Simulation summary

Compound, Space group, System, Method, Remark, m_e* [mₑ], experiment
trigonal Ga2SiGeO6, P31m, pressurized to 6 GPa, mBEEF, -, 0.35, -
trigonal BaAgAlF6, P312, pressurized to 3 GPa, PBEsol, -, 0.58, -
trigonal Ge2MgS2Te, P-3m1, -, PBEsol, -, 0.22, -
CS2, Pbcn, at 1 GPa, HSE06+D3, -, 1.16, -
ZrSn2S4Se2, C2/m, -, rev-vdW-DF2, doubtful: the gap is so narrow that the bands may be inverted, 0.80, -
Ga6AlN2As5, Cm, -, r2SCAN, -, 0.07, -
cubic SiC2N4, Pn-3m, +1% equibiaxial strain in (001), PBEsol, -, 1.22, -
Ca3PClBr2, P4/mmm, on the lattice of Ca3AsClBr2, SCAN, -, 0.44, -
Sr3Nb2O8, R-3m, -, PBEsol, -, 0.43, -
CuAgCrO4, I-4, -, vdW-DF2, -, 0.75, -
trigonal Mg3Zn3S4Se2, P3m1, "+2% strain along [1-100], no Poisson relaxation", HSE06, -, 0.21, -
BaGe7P12, R-3, -, SCAN, -, 0.60, -
monoclinic Na2GaI3, C2/m, C2/m atomic arrangement, r2SCAN, -, 0.50, -
tetragonal NaMgSb, P4/nmm, uniaxial strain ε = +2% along [110], PBEsol, -, 0.39, -
monoclinic Al2Se5, C2/m, pressurized to 3 GPa, r2SCAN+rVV10, -, 0.26, -
orthorhombic SnSi2O6, C222, +1.2% equibiaxial strain in (001), mBJ, -, 0.83, -
cubic Cs2PtI6, Fm-3m, +1.5% equibiaxial strain in (111), r2SCAN, -, 0.43, -
hexagonal MgPtO3, P6322, -, r2SCAN, doubtful, 1.31, -
orthorhombic Ga5N3O3, Pmm2, constrained to the Al5N3O3 lattice, PBEsol, -, 0.24, -
wurtzite CdS, P63mc, uniaxial strain ε = +0.5% along [1-100], rSCAN, -, 0.14, unstrained CdS (P63mc): electron mass = 0.21 m_e (average weighted mass)
orthorhombic Ga4Al3Sb2As5, Imm2, -, LDA, -, 0.04, -
tetragonal Na2ZnSiSe4, I-4, pressurized to 2 GPa, rev-vdW-DF2+U, -, 0.21, -
rhombohedral K2PbMo2O8, R-3m, -, r2SCAN, doubtful, 1.54, -
tetragonal Sr2HFBr2, P-4m2, -, HSE06, -, 0.46, -